DFT results

- cubic scandium trialuminide (Pm-3m), freestanding 0.71-nm-thick (111)-oriented thin film, 3 atomic planes, ordered array of 3.5 Cl adatoms per nm² on the upper surface, at 300 K, current flow in the [10-1] direction: RPBE on rescaled r²SCAN geometries (remark: not checked against measurements) ratio to the bulk's conductivity (at the same constant relaxation time) 0.221
- cubic elemental rhodium (Fm-3m), freestanding 0.4-nm-thick (110)-oriented thin film, 3-layer slab at 300 K, current in the [001] direction: PBEsol + non-self-consistent spin-orbit coupling on rescaled r²SCAN geometries (remark: not checked against measurements; functionals differ widely on its moments; run without spin, though it may be magnetic) ratio to the bulk's conductivity (at the same constant relaxation time) 0.225
- cubic IrAl (Pm-3m), freestanding nanowire (growth direction [111], diameter 0.96 nm), wire stoichiometry Al14Ir14, 28 atoms in the 1D unit cell, temperature 300 K, axial current flow: RPBE on rescaled r²SCAN geometries (remark: not checked against measurements; functionals differ widely on its moments; very sensitive to the Fermi level) ratio to the bulk's conductivity (at the same constant relaxation time) 0.460